[MS-B86bl] Ta2V3Co (space group R-3m, no. 166), Ti_V, substituted fraction x = 1/12 (remark: doubtful: it includes the strain energy of another functional's geometry): substitution energy E_sub = 0.2 eV
[DFT-PBEsol] Hf8TeSeS2 (space group Imm2): E_f = -0.9 eV atom⁻¹